Relaxed structures from a DFT study of N on O's site next to a vacancy of O in Sc2O3 (Ia-3)

They can include metastable forms and reference structures, such as a clean host or a free molecule. Learned potentials proposed many of the starting structures, and made any amorphous part.

A periodic cell (NO94Sc64, charge +1), relaxed in HSE06:
159
Lattice="0 9.8249 9.8249 -9.8249 -9.8249 0 0 -9.8249 9.8249" pbc="T T T"
O -1.516 -1.158 1.074
O -3.845 -3.393 1.161
O -6.066 -5.973 1.507
Sc -4.577 -4.861 2.44
Sc -7.36 -7.36 2.454
Sc -2.452 -2.445 2.461
Sc -0.352 0.004 2.454
O -8.65 -8.749 3.387
O -6.079 -3.846 3.396
O -3.746 -1.064 3.403
O -5.964 -8.31 3.738
O -3.895 -6.4 3.766
O -8.306 -6.072 3.836
O -3.404 -3.739 3.846
O -1.068 -1.508 3.757
O -1.516 1.172 3.841
Sc -4.916 -2.451 4.566
Sc 0 2.456 4.553
Sc -7.374 -9.477 4.899
Sc -7.369 -4.559 4.911
Sc -2.456 -0.346 4.91
Sc -2.466 -5.228 4.958
Sc -9.813 -12.275 5.262
Sc -4.928 -7.374 5.284
O -8.312 -10.984 5.989
O -3.364 -8.649 5.951
O -6.424 -6.084 5.969
O -1.514 -3.735 5.99
O -3.398 1.161 5.987
O -8.768 -8.316 6.073
O -1.069 -6.425 6.085
O -5.989 -3.401 6.083
O -3.848 -1.522 6.078
O -1.086 3.371 6.078
O -8.66 -13.663 6.437
O -6.063 -8.766 6.409
O -3.752 -5.984 6.438
O -8.667 -3.85 6.424
O -1.179 -1.046 6.458
Sc -7.335 -7.386 7.339
Sc -4.602 -0.015 7.332
Sc -0.381 4.927 7.34
Sc -7.36 -12.284 7.364
Sc -9.467 -9.837 7.383
Sc -4.548 -9.828 7.37
Sc -2.449 -7.361 7.381
Sc -5.281 -4.922 7.38
Sc -0.343 -4.911 7.379
Sc -7.38 -2.467 7.379
Sc -2.463 -2.477 7.353
Sc -2.484 2.458 7.373
O -8.639 -5.966 8.23
O -8.656 -15.803 8.311
O -6.064 -10.892 8.298
O -1.164 -8.75 8.312
O -3.755 -3.859 8.311
O -6.092 -1.087 8.307
O -1.172 1.045 8.53
O -3.845 -8.31 8.649
O -3.884 1.481 8.638
O -8.744 -11.34 8.663
O -3.388 -10.988 8.748
O -8.265 -8.671 8.699
O -5.989 -6.443 8.657
O -1.077 -3.377 8.665
O -8.759 -1.515 8.666
O -1.533 3.757 8.722
O -1.066 6.434 8.653
O -6.426 -13.569 8.752
O -1.511 -6.068 8.764
O -6.451 -3.767 8.763
O -3.438 -1.214 8.75
Sc -9.714 -7.265 9.312
Sc -9.821 -17.193 9.479
Sc -4.906 -12.28 9.464
Sc -4.962 -2.499 9.475
Sc -2.592 0.233 9.747
Sc -7.368 -15.086 9.819
Sc -7.341 -10.172 9.816
Sc -2.455 -9.468 9.828
Sc -2.461 -4.555 9.824
Sc -7.369 -0.353 9.828
Sc -2.438 5.273 9.824
Sc -7.407 -5.296 9.859
Sc -9.807 -12.268 10.17
Sc -4.925 -7.372 10.177
Sc -4.911 2.47 10.165
Sc 0.001 7.367 10.186
O -8.316 -13.569 10.882
O -6.417 -8.675 10.889
O -3.408 -6.069 10.894
O -8.316 -3.76 10.903
O -1.457 -1.005 10.943
O -6.383 1.169 10.89
O -3.372 3.746 10.915
O -8.748 -16.248 10.993
O -5.969 -11.348 10.984
O -1.068 -8.301 10.992
N -8.926 -6.563 10.999
O -3.846 -3.385 10.992
O -5.978 -1.514 10.992
O -8.627 -10.912 11.347
O -3.743 -8.751 11.339
O -6.106 -5.992 11.347
O -1.169 -3.789 11.338
O -8.657 -1.07 11.344
O -3.642 1.091 11.324
O -1.181 5.995 11.341
Sc -7.437 -7.384 12.244
Sc -9.473 -14.727 12.281
Sc -7.339 -12.294 12.272
Sc -5.263 -9.816 12.288
Sc -2.459 -7.367 12.275
Sc -9.513 -4.967 12.256
Sc -4.578 -4.926 12.28
Sc -7.387 -2.473 12.286
Sc -2.489 -2.468 12.283
Sc -5.259 -0.007 12.282
Sc -0.256 -0.185 12.448
Sc -2.597 2.556 12.414
O -1.168 -5.968 13.215
O -6.081 -3.847 13.223
O -3.741 -1.064 13.214
O -8.657 -8.81 13.273
O -1.232 3.848 13.265
O -1.501 1.146 13.491
O -8.75 -13.211 13.57
O -5.978 -8.328 13.582
O -3.848 -6.423 13.573
O -8.751 -3.389 13.585
O -1.071 -1.571 13.607
O -6.43 -11.003 13.669
O -8.342 -6.095 13.699
O -3.396 -3.741 13.658
O -6.422 -1.16 13.659
Sc -4.926 -2.462 14.382
Sc 0.001 2.457 14.38
Sc -2.463 -5.275 14.731
Sc -7.385 -4.567 14.731
Sc -2.475 -0.356 14.742
Sc -7.352 -9.48 14.75
Sc -9.809 -12.303 15.124
Sc -4.926 -7.371 15.079
O -8.31 -10.997 15.816
O -6.427 -6.078 15.808
O -1.525 -3.754 15.805
O -8.767 -8.307 15.912
O -5.98 -3.393 15.899
O -3.835 -1.507 15.888
O -1.168 -1.061 16.245
O -6.086 -8.754 16.262
O -3.745 -5.995 16.266
Sc -9.472 -9.822 17.202
Sc -7.376 -7.363 17.192
Sc -5.265 -4.91 17.19
Sc -2.457 -2.451 17.197
O -3.742 -3.841 18.129
O -5.974 -6.425 18.485
O -8.302 -8.656 18.591

A periodic cell (NO94Sc64, charge -1), relaxed in HSE06:
159
Lattice="0 9.8249 9.8249 -9.8249 -9.8249 0 0 -9.8249 9.8249" pbc="T T T"
O -1.539 -1.144 1.087
O -3.846 -3.396 1.166
O -6.08 -5.98 1.518
Sc -7.37 -7.369 2.456
Sc -4.56 -4.912 2.457
Sc -2.458 -2.453 2.455
Sc -0.356 -0.006 2.456
O -8.658 -8.762 3.387
O -6.081 -3.842 3.393
O -3.753 -1.066 3.402
O -5.987 -8.302 3.746
O -3.86 -6.428 3.747
O -1.07 -1.518 3.749
O -8.309 -6.079 3.843
O -3.402 -3.745 3.846
O -1.514 1.162 3.843
Sc -4.919 -2.453 4.558
Sc 0 2.454 4.558
Sc -7.368 -9.47 4.917
Sc -2.468 -5.268 4.918
Sc -7.37 -4.556 4.915
Sc -2.46 -0.355 4.914
Sc -9.82 -12.281 5.261
Sc -4.916 -7.367 5.268
O -8.308 -10.991 5.981
O -3.394 -8.659 5.983
O -6.428 -6.077 5.974
O -1.516 -3.749 5.98
O -3.398 1.162 5.982
O -8.758 -8.314 6.069
O -1.075 -6.431 6.088
O -5.988 -3.393 6.075
O -3.847 -1.519 6.08
O -1.071 3.393 6.07
O -8.66 -13.666 6.428
O -6.074 -8.762 6.423
O -3.751 -5.985 6.434
O -8.663 -3.834 6.42
O -1.166 -1.076 6.425
Sc -7.369 -12.278 7.368
Sc -9.478 -9.816 7.376
Sc -4.558 -9.823 7.369
Sc -7.373 -7.369 7.374
Sc -2.459 -7.367 7.372
Sc -5.276 -4.916 7.377
Sc -0.354 -4.912 7.365
Sc -7.378 -2.463 7.381
Sc -2.459 -2.456 7.369
Sc -4.562 0 7.372
Sc -2.446 2.452 7.374
Sc -0.351 4.908 7.37
O -8.656 -5.993 8.243
O -8.658 -15.802 8.309
O -6.076 -10.894 8.308
O -1.165 -8.753 8.309
O -3.745 -3.848 8.308
O -6.085 -1.068 8.314
O -1.181 1.053 8.297
O -1.081 6.434 8.646
O -8.756 -11.345 8.659
O -8.302 -8.67 8.744
O -3.842 -8.31 8.659
O -5.976 -6.44 8.651
O -6.419 -3.742 8.744
O -1.068 -3.395 8.658
O -8.768 -1.499 8.652
O -3.849 1.517 8.661
O -1.53 3.756 8.742
O -6.43 -13.571 8.758
O -3.394 -10.989 8.757
O -1.514 -6.076 8.757
O -3.402 -1.171 8.754
Sc -9.823 -17.193 9.471
Sc -4.912 -12.28 9.474
Sc -9.792 -7.322 9.509
Sc -4.924 -2.463 9.477
Sc -7.368 -15.089 9.824
Sc -7.367 -10.168 9.826
Sc -2.462 -9.463 9.828
Sc -7.398 -5.273 9.842
Sc -2.455 -4.557 9.825
Sc -7.372 -0.364 9.83
Sc -2.452 0.354 9.82
Sc -2.443 5.265 9.826
Sc -0.033 7.391 10.149
Sc -9.824 -12.278 10.177
Sc -4.922 -7.363 10.183
Sc -4.913 2.456 10.18
O -8.307 -13.571 10.893
O -6.42 -8.664 10.891
O -3.376 -6.076 10.894
O -1.518 -1.174 10.888
O -6.437 1.167 10.895
O -3.397 3.749 10.895
O -8.756 -16.251 10.99
O -5.983 -11.344 10.991
O -1.063 -8.305 10.991
N -8.765 -6.353 10.991
O -3.837 -3.393 10.99
O -5.971 -1.501 10.999
O -1.098 1.494 10.99
O -8.66 -10.893 11.339
O -3.744 -8.75 11.346
O -6.038 -5.985 11.34
O -1.161 -3.844 11.342
O -8.663 -1.103 11.339
O -3.758 1.073 11.342
O -1.165 6.01 11.334
Sc -7.422 -7.315 12.24
Sc -9.47 -14.736 12.281
Sc -7.368 -12.276 12.278
Sc -5.275 -9.806 12.288
Sc -2.456 -7.366 12.28
Sc -9.505 -4.944 12.287
Sc -4.557 -4.913 12.276
Sc -2.452 -2.455 12.281
Sc -7.359 -2.446 12.303
Sc -5.262 0.006 12.284
Sc -0.354 0.011 12.277
Sc -2.454 2.454 12.278
O -8.669 -8.763 13.234
O -1.162 -5.982 13.218
O -6.064 -3.841 13.231
O -3.742 -1.068 13.22
O -1.202 3.837 13.246
O -8.757 -13.22 13.568
O -5.972 -8.319 13.586
O -3.837 -6.428 13.573
O -8.73 -3.373 13.56
O -1.067 -1.515 13.57
O -6.437 -10.992 13.667
O -8.326 -6.078 13.73
O -3.387 -3.744 13.67
O -6.414 -1.157 13.684
O -1.526 1.162 13.668
Sc -4.906 -2.458 14.388
Sc -0.002 2.456 14.39
Sc -7.368 -9.46 14.727
Sc -2.455 -5.267 14.739
Sc -7.371 -4.559 14.732
Sc -2.455 -0.352 14.735
Sc -9.822 -12.275 15.09
Sc -4.915 -7.372 15.087
O -8.309 -10.985 15.806
O -6.421 -6.075 15.814
O -1.517 -3.744 15.8
O -8.756 -8.302 15.911
O -5.977 -3.391 15.909
O -3.841 -1.514 15.904
O -6.079 -8.752 16.266
O -3.743 -5.979 16.255
O -1.166 -1.065 16.253
Sc -9.47 -9.819 17.189
Sc -7.366 -7.367 17.194
Sc -5.262 -4.913 17.193
Sc -2.458 -2.458 17.19
O -3.749 -3.84 18.135
O -5.981 -6.426 18.488
O -8.306 -8.656 18.586

A periodic cell (NO94Sc64, charge +1), relaxed in DD-r2SCAN (23.5% exact exchange):
159
Lattice="0 9.7988 9.7988 -9.7988 -9.7988 0 0 -9.7988 9.7988" pbc="T T T"
O -1.513 -1.157 1.071
O -3.835 -3.384 1.158
O -6.05 -5.957 1.504
Sc -7.341 -7.341 2.447
Sc -4.567 -4.85 2.434
Sc -0.35 0.003 2.448
Sc -2.447 -2.44 2.454
O -8.627 -8.727 3.377
O -6.064 -3.838 3.387
O -3.736 -1.062 3.394
O -5.948 -8.287 3.728
O -1.065 -1.506 3.747
O -3.884 -6.384 3.755
O -8.285 -6.057 3.827
O -3.395 -3.729 3.838
O -1.513 1.168 3.832
Sc -0.001 2.449 4.542
Sc -4.904 -2.446 4.556
Sc -7.355 -9.455 4.886
Sc -2.462 -5.213 4.946
Sc -7.35 -4.55 4.898
Sc -2.45 -0.345 4.897
Sc -9.788 -12.244 5.247
Sc -4.914 -7.355 5.267
O -3.355 -8.625 5.935
O -8.29 -10.955 5.972
O -6.408 -6.069 5.953
O -1.511 -3.726 5.975
O -3.39 1.156 5.971
O -8.746 -8.294 6.057
O -1.067 -6.409 6.071
O -5.972 -3.393 6.068
O -3.84 -1.519 6.062
O -1.083 3.361 6.062
O -8.636 -13.628 6.421
O -6.048 -8.744 6.392
O -3.744 -5.969 6.423
O -8.644 -3.841 6.407
O -1.178 -1.044 6.441
Sc -7.341 -12.252 7.345
Sc -4.538 -9.802 7.349
Sc -7.317 -7.367 7.319
Sc -2.459 -2.471 7.334
Sc -4.593 -0.017 7.314
Sc -0.378 4.913 7.321
Sc -9.445 -9.812 7.363
Sc -2.444 -7.342 7.362
Sc -5.266 -4.911 7.361
Sc -0.341 -4.898 7.36
Sc -7.362 -2.463 7.36
Sc -2.478 2.448 7.353
O -8.616 -5.95 8.209
O -8.633 -15.761 8.289
O -6.048 -10.863 8.276
O -1.162 -8.728 8.291
O -3.747 -3.851 8.289
O -6.077 -1.086 8.285
O -1.171 1.038 8.502
O -8.722 -11.311 8.639
O -3.836 -8.288 8.627
O -5.975 -6.428 8.634
O -1.074 -3.368 8.642
O -8.738 -1.513 8.644
O -3.875 1.475 8.616
O -1.062 6.416 8.63
O -6.409 -13.533 8.73
O -3.378 -10.96 8.725
O -8.243 -8.649 8.676
O -1.508 -6.053 8.743
O -6.437 -3.76 8.741
O -3.43 -1.213 8.728
O -1.531 3.745 8.698
Sc -9.692 -7.251 9.287
Sc -4.893 -12.247 9.441
Sc -9.795 -17.148 9.456
Sc -4.95 -2.494 9.452
Sc -2.585 0.23 9.723
Sc -7.348 -15.044 9.794
Sc -7.322 -10.144 9.789
Sc -2.449 -9.446 9.802
Sc -7.389 -5.282 9.831
Sc -2.455 -4.546 9.799
Sc -7.35 -0.351 9.803
Sc -2.432 5.257 9.797
Sc -9.781 -12.236 10.14
Sc -4.913 -7.354 10.149
Sc -4.897 2.463 10.136
Sc 0 7.346 10.158
O -8.293 -13.533 10.853
O -6.402 -8.652 10.861
O -3.4 -6.055 10.865
O -8.295 -3.753 10.874
O -1.454 -1.006 10.913
O -6.366 1.165 10.861
O -3.363 3.736 10.884
O -8.726 -16.206 10.965
O -5.953 -11.319 10.956
O -1.065 -8.279 10.964
N -8.915 -6.556 10.976
O -3.837 -3.377 10.963
O -5.961 -1.512 10.964
O -8.604 -10.882 11.316
O -3.733 -8.729 11.31
O -6.092 -5.976 11.317
O -1.166 -3.781 11.309
O -8.634 -1.067 11.315
O -3.632 1.087 11.296
O -1.179 5.977 11.313
Sc -9.451 -14.688 12.248
Sc -7.32 -12.263 12.239
Sc -7.417 -7.368 12.216
Sc -2.454 -7.348 12.243
Sc -9.491 -4.953 12.228
Sc -4.569 -4.913 12.248
Sc -2.48 -2.461 12.25
Sc -5.242 -0.006 12.249
Sc -5.248 -9.791 12.255
Sc -7.366 -2.467 12.254
Sc -0.252 -0.18 12.412
Sc -2.584 2.549 12.378
O -8.633 -8.789 13.242
O -1.166 -5.953 13.179
O -6.066 -3.837 13.188
O -3.73 -1.06 13.178
O -1.229 3.841 13.234
O -8.728 -13.175 13.533
O -5.963 -8.305 13.546
O -3.839 -6.407 13.537
O -8.73 -3.382 13.549
O -1.497 1.143 13.458
O -6.414 -10.974 13.634
O -3.387 -3.732 13.623
O -1.068 -1.565 13.569
O -6.405 -1.158 13.624
O -8.318 -6.08 13.666
Sc -4.911 -2.455 14.346
Sc 0 2.45 14.347
Sc -7.333 -9.459 14.714
Sc -2.458 -5.259 14.692
Sc -7.365 -4.558 14.693
Sc -2.466 -0.352 14.701
Sc -4.913 -7.352 15.038
Sc -9.784 -12.271 15.081
O -8.287 -10.97 15.774
O -6.411 -6.063 15.766
O -1.522 -3.744 15.762
O -3.825 -1.504 15.846
O -8.745 -8.285 15.872
O -5.963 -3.384 15.858
O -6.07 -8.731 16.221
O -3.735 -5.979 16.223
O -1.165 -1.058 16.201
Sc -7.357 -7.343 17.148
Sc -5.249 -4.897 17.144
Sc -9.45 -9.797 17.157
Sc -2.45 -2.445 17.15
O -3.731 -3.832 18.08
O -5.958 -6.409 18.435
O -8.28 -8.633 18.544

A periodic cell (NO94Sc64, charge -1), relaxed in DD-r2SCAN (23.5% exact exchange):
159
Lattice="0 9.7988 9.7988 -9.7988 -9.7988 0 0 -9.7988 9.7988" pbc="T T T"
O -1.535 -1.143 1.084
O -3.837 -3.387 1.164
O -6.064 -5.964 1.514
Sc -7.35 -7.35 2.45
Sc -2.453 -2.447 2.45
Sc -0.353 -0.008 2.45
Sc -4.55 -4.899 2.451
O -8.635 -8.74 3.378
O -6.066 -3.834 3.384
O -3.743 -1.063 3.392
O -5.971 -8.281 3.736
O -3.85 -6.413 3.737
O -1.067 -1.515 3.739
O -8.287 -6.064 3.833
O -3.393 -3.736 3.838
O -1.511 1.159 3.834
Sc -4.906 -2.447 4.548
Sc 0 2.446 4.548
Sc -7.349 -9.448 4.904
Sc -2.462 -5.252 4.906
Sc -7.351 -4.547 4.902
Sc -2.454 -0.353 4.901
Sc -9.794 -12.25 5.245
Sc -4.904 -7.348 5.252
O -8.285 -10.963 5.965
O -3.385 -8.636 5.966
O -6.412 -6.062 5.958
O -1.513 -3.739 5.964
O -3.389 1.158 5.965
O -8.736 -8.293 6.053
O -1.072 -6.415 6.073
O -5.972 -3.384 6.06
O -3.838 -1.516 6.064
O -1.068 3.382 6.054
O -8.637 -13.631 6.412
O -6.059 -8.74 6.407
O -3.742 -5.969 6.418
O -8.64 -3.825 6.404
O -1.164 -1.074 6.409
Sc -7.349 -12.246 7.349
Sc -4.548 -9.798 7.35
Sc -0.351 -4.9 7.346
Sc -2.453 -2.451 7.35
Sc -0.349 4.894 7.35
Sc -9.455 -9.792 7.356
Sc -7.353 -7.351 7.355
Sc -2.454 -7.348 7.353
Sc -5.261 -4.903 7.358
Sc -7.358 -2.456 7.36
Sc -4.553 -0.001 7.353
Sc -2.441 2.445 7.354
O -8.633 -5.977 8.221
O -8.636 -15.76 8.287
O -6.06 -10.865 8.286
O -1.163 -8.731 8.288
O -3.735 -3.84 8.285
O -6.069 -1.065 8.291
O -1.178 1.049 8.274
O -8.734 -11.317 8.636
O -3.833 -8.289 8.637
O -5.96 -6.424 8.628
O -1.065 -3.387 8.635
O -8.745 -1.496 8.629
O -3.841 1.513 8.637
O -1.077 6.416 8.624
O -6.414 -13.535 8.736
O -3.384 -10.961 8.735
O -8.28 -8.648 8.721
O -1.511 -6.061 8.735
O -6.403 -3.733 8.721
O -3.393 -1.169 8.731
O -1.527 3.744 8.719
Sc 0.001 -7.349 9.448
Sc -4.899 -12.248 9.451
Sc -9.768 -7.306 9.484
Sc -4.91 -2.457 9.453
Sc -7.349 -15.048 9.799
Sc -7.348 -10.14 9.8
Sc -2.456 -9.441 9.802
Sc -7.38 -5.257 9.817
Sc -2.449 -4.548 9.799
Sc -7.353 -0.361 9.803
Sc -2.447 0.35 9.794
Sc -2.437 5.248 9.801
Sc 0.001 -2.448 10.148
Sc -0.03 7.368 10.123
Sc -4.91 -7.344 10.154
Sc -4.9 2.448 10.151
O -8.285 -13.536 10.864
O -6.404 -8.641 10.862
O -3.367 -6.062 10.865
O -1.515 -1.173 10.859
O -6.421 1.164 10.866
O -3.388 3.738 10.865
O -8.734 -16.209 10.961
O -5.967 -11.315 10.963
O -1.06 -8.284 10.963
N -8.745 -6.339 10.964
O -3.828 -3.385 10.961
O -5.954 -1.499 10.97
O -1.096 1.488 10.96
O -8.638 -10.864 11.31
O -3.734 -8.729 11.317
O -6.022 -5.969 11.311
O -1.159 -3.836 11.312
O -8.639 -1.099 11.31
O -3.748 1.068 11.312
O -1.164 5.992 11.306
Sc -9.448 -14.698 12.249
Sc -7.349 -12.244 12.246
Sc -7.401 -7.298 12.21
Sc -2.449 -7.348 12.248
Sc -4.547 -4.901 12.244
Sc -2.447 -2.449 12.248
Sc -0.351 0.01 12.244
Sc -2.448 2.447 12.246
Sc -5.26 -9.781 12.255
Sc -9.482 -4.931 12.256
Sc -7.341 -2.443 12.268
Sc -5.247 0.004 12.252
O -8.646 -8.742 13.199
O -1.16 -5.966 13.183
O -6.049 -3.833 13.196
O -3.733 -1.065 13.184
O -1.2 3.827 13.212
O -8.735 -13.185 13.532
O -5.957 -8.296 13.549
O -3.828 -6.413 13.537
O -8.708 -3.365 13.525
O -1.065 -1.512 13.533
O -6.421 -10.964 13.632
O -3.378 -3.734 13.635
O -6.398 -1.156 13.648
O -1.523 1.159 13.632
O -8.304 -6.064 13.697
Sc -4.894 -2.452 14.352
Sc -0.003 2.449 14.355
Sc -7.35 -9.438 14.689
Sc -2.449 -5.252 14.7
Sc -7.352 -4.55 14.694
Sc -2.449 -0.35 14.697
Sc -9.797 -12.243 15.048
Sc -4.903 -7.353 15.046
O -8.286 -10.957 15.763
O -6.405 -6.059 15.772
O -1.514 -3.734 15.758
O -8.734 -8.281 15.87
O -5.96 -3.383 15.868
O -3.832 -1.511 15.862
O -6.064 -8.73 16.222
O -3.734 -5.963 16.212
O -1.164 -1.062 16.21
Sc -9.448 -9.794 17.144
Sc -7.347 -7.348 17.148
Sc -5.246 -4.9 17.148
Sc -2.452 -2.453 17.145
O -3.739 -3.831 18.087
O -5.966 -6.411 18.439
O -8.284 -8.633 18.538

A periodic cell (NO94Sc64, net moment 1 μB), relaxed in r2SCAN:
159
Lattice="0 9.8338 9.8338 -9.8338 -9.8338 0 0 -9.8338 9.8338" pbc="T T T"
O -1.514 -1.172 1.066
O -3.858 -3.397 1.169
O -6.089 -5.984 1.517
Sc -7.379 -7.376 2.462
Sc -4.568 -4.919 2.463
Sc -2.47 -2.452 2.455
Sc -0.35 -0.002 2.46
O -8.664 -8.769 3.397
O -6.088 -3.852 3.399
O -3.748 -1.068 3.398
O -5.982 -8.309 3.748
O -3.847 -6.436 3.753
O -8.318 -6.087 3.85
O -1.069 -1.524 3.751
O -1.521 1.165 3.848
O -3.399 -3.747 3.852
Sc -4.918 -2.462 4.566
Sc 0 2.457 4.573
Sc -7.367 -9.467 4.935
Sc -2.464 -5.269 4.924
Sc -7.381 -4.566 4.924
Sc -2.458 -0.353 4.917
Sc -4.928 -7.376 5.282
Sc -0.006 -2.443 5.29
O -8.309 -11.002 5.989
O -3.389 -8.663 5.985
O -6.428 -6.075 5.983
O -1.518 -3.745 5.987
O -3.406 1.169 5.976
O -8.765 -8.314 6.089
O -1.059 -6.436 6.083
O -5.984 -3.387 6.08
O -3.847 -1.518 6.087
O -1.075 3.395 6.081
O -8.665 -13.69 6.433
O -6.076 -8.768 6.435
O -3.738 -5.981 6.437
O -8.665 -3.831 6.422
O -1.167 -1.062 6.437
Sc -7.375 -12.296 7.379
Sc -9.466 -9.835 7.37
Sc -4.569 -9.831 7.371
Sc -2.456 -7.38 7.375
Sc -7.407 -7.32 7.432
Sc -5.248 -4.907 7.357
Sc -0.353 -4.919 7.378
Sc -7.378 -2.452 7.364
Sc -2.453 -2.454 7.377
Sc -4.563 0.005 7.374
Sc -2.47 2.47 7.362
Sc -0.316 4.891 7.428
O -8.667 -15.821 8.315
O -6.087 -10.908 8.315
O -1.167 -8.767 8.316
O -3.736 -3.836 8.312
O -6.083 -1.05 8.316
O -1.175 1.066 8.297
N -8.666 -5.974 8.457
O -8.767 -11.373 8.665
O -3.844 -8.322 8.667
O -5.912 -6.405 8.658
O -1.066 -3.4 8.668
O -8.766 -1.525 8.666
O -3.854 1.518 8.664
O -1.085 6.441 8.677
O -6.441 -13.587 8.764
O -3.399 -11.008 8.768
O -8.323 -8.706 8.766
O -1.521 -6.087 8.77
O -6.403 -3.704 8.754
O -3.386 -1.156 8.767
O -1.589 3.738 8.754
Sc -0.033 2.437 9.407
Sc -4.917 -12.294 9.475
Sc -0.003 -7.377 9.484
Sc -4.898 -2.436 9.479
Sc -7.378 -15.106 9.836
Sc -7.382 -10.198 9.832
Sc -2.459 -9.487 9.831
Sc -7.313 -5.192 9.773
Sc -2.462 -4.564 9.833
Sc -7.374 -0.352 9.832
Sc -2.456 0.364 9.834
Sc -2.472 5.269 9.827
Sc -4.917 -7.376 10.18
Sc -0.001 -2.461 10.189
Sc -4.917 2.461 10.186
Sc -0.004 7.362 10.182
O -8.317 -13.586 10.9
O -6.441 -8.673 10.908
O -3.415 -6.085 10.902
O -8.334 -3.797 10.948
O -1.517 -1.153 10.901
O -6.432 1.168 10.902
O -3.405 3.751 10.911
O -8.768 -16.272 11.002
O -5.983 -11.361 11.003
O -1.069 -8.316 11.004
O -3.854 -3.397 11
O -5.982 -1.518 11.004
O -1.032 1.555 11.014
O -8.665 -10.906 11.357
O -3.749 -8.774 11.352
O -6.13 -6.009 11.367
O -1.174 -3.846 11.353
O -8.663 -1.082 11.35
O -3.736 1.071 11.354
O -1.185 5.993 11.361
Sc -9.485 -14.754 12.294
Sc -7.379 -12.301 12.296
Sc -5.26 -9.861 12.28
Sc -2.461 -7.378 12.294
Sc -4.572 -4.918 12.293
Sc -2.459 -2.454 12.292
Sc -7.363 -2.447 12.293
Sc -5.268 0.008 12.298
Sc -0.344 0.004 12.291
Sc -2.457 2.47 12.294
Sc -7.285 -7.419 12.359
Sc -9.522 -4.814 12.372
O -8.646 -8.766 13.236
O -1.174 -5.985 13.228
O -6.09 -3.849 13.23
O -3.747 -1.063 13.23
O -1.169 3.863 13.24
O -8.773 -13.233 13.576
O -5.963 -8.33 13.589
O -3.859 -6.436 13.579
O -8.318 -6.075 13.599
O -8.764 -3.369 13.606
O -1.067 -1.513 13.578
O -6.435 -11.005 13.683
O -3.405 -3.749 13.673
O -6.434 -1.165 13.684
O -1.507 1.176 13.684
Sc -9.832 -7.374 14.386
Sc -4.913 -2.454 14.397
Sc -7.376 -9.497 14.768
Sc -2.449 -5.262 14.755
Sc -7.367 -4.561 14.752
Sc -2.456 -0.35 14.753
Sc -4.906 -7.37 15.112
Sc -0.01 -2.469 15.105
O -8.318 -10.996 15.82
O -6.454 -6.09 15.803
O -1.53 -3.738 15.807
O -8.768 -8.311 15.915
O -5.987 -3.404 15.913
O -3.851 -1.518 15.915
O -6.088 -8.765 16.268
O -3.762 -5.981 16.26
O -1.169 -1.065 16.271
Sc -9.485 -9.835 17.211
Sc -7.381 -7.378 17.211
Sc -5.277 -4.916 17.209
Sc -2.457 -2.468 17.203
O -3.76 -3.852 18.144
O -5.985 -6.439 18.494
O -8.316 -8.667 18.6
